DFT results

At the r2SCAN level, an In atom (bonded to 5 O; 2.63 Å from the defect) at interstitial H (charge +1; as a hydroxyl; nearest metals In at 2.6 Å, In at 2.7 Å, Zn at 3.0 Å, Zn at 3.6 Å and Zn at 3.8 Å) in low-density non-crystalline InGaZnO4 (mass density 4.75 g/cm³) (remark: not checked against measurements; a learned potential made the glass; without the cell's charged background, about 0.2 eV higher per unit of positive charge; with the core hole its sign may differ) shows an In 1s XPS binding energy shift (initial-state approximation) referenced to the mean of all In sites in the defect-free film of 0.09 eV and an In 1s binding energy shift in the initial-state approximation, relative to the same atom without the defect of 0.10 eV.
At the r2SCAN level, an In atom (bonded to 5 O; 3.26 Å from the defect) at interstitial H (charge +1; as a hydroxyl; nearest metals In at 2.6 Å, In at 2.6 Å, In at 2.7 Å, In at 3.1 Å and In at 3.3 Å) in amorphous In-Ga-Zn oxide (In:Ga:Zn = 3:1:2) (remark: not checked against measurements; a learned potential made the glass; without the cell's charged background, about 0.2 eV higher per unit of positive charge; with the core hole its sign may differ) shows an In 1s XPS binding energy shift (initial-state approximation) referenced to the mean of all In sites in the defect-free film of 0.04 eV and an In 1s binding energy shift in the initial-state approximation, relative to the same atom without the defect of 0.05 eV.
At the r2SCAN level, an In atom (bonded to 5 O; to 4 O without the defect; 2.93 Å from the defect) at interstitial H (charge +1; as a hydroxyl; nearest metals Zn at 2.3 Å, In at 2.6 Å, In at 2.7 Å, In at 2.9 Å and In at 2.9 Å) in amorphous indium gallium zinc oxide with an atomic ratio of In:Ga:Zn = 2:1:1 (remark: not checked against measurements; a learned potential made the glass; without the cell's charged background, about 0.2 eV higher per unit of positive charge; with the core hole its sign may differ) shows an In 1s XPS binding energy shift (initial-state approximation) referenced to the mean of all In sites in the defect-free film of 0.25 eV and an In 1s binding energy shift in the initial-state approximation, relative to the same atom without the defect of 0.05 eV.
At the r2SCAN level, an In atom (with a share of the trapped electrons; neighbours O at 2.06, 2.13, 2.23 and 2.27 Å; nearest metal In at 2.71 Å; 2.03 Å from the defect) at an O vacancy holding one H (charge -1; as H on metal; the missing O was bonded to 2 In and 1 Ga; nearest metals In at 2.0 Å, In at 2.0 Å, In at 3.4 Å, In at 3.4 Å and In at 3.5 Å) in non-crystalline In-Ga oxide of metal composition In:Ga = 3:1 (remark: not checked against measurements; a learned potential made the glass; metals trap two of the electrons, and in HSE06 such forms are almost never as stable as charge +1; without the cell's charged background, about 0.2 eV higher per unit of positive charge; with the core hole its sign may differ) shows an In 1s XPS binding energy shift (initial-state approximation) referenced to the mean of all In sites in the defect-free film of 0.14 eV and an In 1s binding energy shift in the initial-state approximation, relative to the same atom without the defect of 0.16 eV.
At the r2SCAN level, an In atom (with a share of the trapped electrons; neighbours O at 2.17, 2.19, 2.22 and 2.28 Å; nearest metal In at 2.80 Å; 1.95 Å from the defect) at an O vacancy (charge 0; the missing O was bonded to 3 In; nearest metals In at 1.7 Å, In at 2.0 Å, In at 2.6 Å, Zn at 3.3 Å and In at 3.6 Å) in amorphous In-Ga-Zn oxide (In:Ga:Zn = 3:1:1) (remark: not checked against measurements; a learned potential made the glass; with the core hole its sign may differ) shows an In 1s XPS binding energy shift (initial-state approximation) referenced to the mean of all In sites in the defect-free film of 0.30 eV and an In 1s binding energy shift in the initial-state approximation, relative to the same atom without the defect of 0.21 eV.
At the r2SCAN level, an In atom (bonded to 5 O; to 6 O without the defect; 3.49 Å from the defect) at interstitial H (charge -1; as a hydroxyl; nearest metals In at 2.4 Å, In at 2.5 Å, In at 2.6 Å, In at 2.8 Å and In at 3.1 Å) in glassy In2O3 (remark: not checked against measurements; a learned potential made the glass; the structure isn't a minimum in HSE06; metals trap two of the electrons, and in HSE06 such forms are almost never as stable as charge +1; includes a lasting rearrangement of the glass; without the cell's charged background, about 0.2 eV higher per unit of positive charge; with the core hole its sign may differ) shows an In 1s XPS binding energy shift (initial-state approximation) referenced to the mean of all In sites in the defect-free film of 0.03 eV and an In 1s binding energy shift in the initial-state approximation, relative to the same atom without the defect of 0.16 eV.
At the r2SCAN level, an In atom (neighbours O at 2.10, 2.10, 2.13, 2.22 and 2.23 Å; H at 2.02 Å; nearest metal Zn at 3.26 Å; 2.02 Å from the defect) at interstitial H (charge -1; as H on metal; nearest metals In at 2.0 Å, In at 2.0 Å, Zn at 2.4 Å, Zn at 2.8 Å and In at 3.6 Å) in amorphous In-Ga-Zn oxide (In:Ga:Zn = 5:1:3) (remark: not checked against measurements; a learned potential made the glass; usually not the lowest form at this charge; without the cell's charged background, about 0.2 eV higher per unit of positive charge; with the core hole its sign may differ) shows an In 1s XPS binding energy shift (initial-state approximation) referenced to the mean of all In sites in the defect-free film of -0.29 eV and an In 1s binding energy shift in the initial-state approximation, relative to the same atom without the defect of 0.12 eV.
At the r2SCAN level, an In atom (neighbours O at 2.12, 2.14, 2.16, 2.18 and 2.63 Å; H at 1.92 Å; nearest metal Ga at 3.11 Å; 1.92 Å from the defect) at interstitial H (charge -1; as H on metal; nearest metals In at 1.9 Å, In at 2.0 Å, Ga at 2.8 Å, Ga at 3.0 Å and In at 3.1 Å) in amorphous indium gallium zinc oxide with an atomic ratio of In:Ga:Zn = 10:1:1 (remark: not checked against measurements; a learned potential made the glass; usually not the lowest form at this charge; without the cell's charged background, about 0.2 eV higher per unit of positive charge; with the core hole its sign may differ) shows an In 1s XPS binding energy shift (initial-state approximation) referenced to the mean of all In sites in the defect-free film of 0.33 eV and an In 1s binding energy shift in the initial-state approximation, relative to the same atom without the defect of 0.12 eV.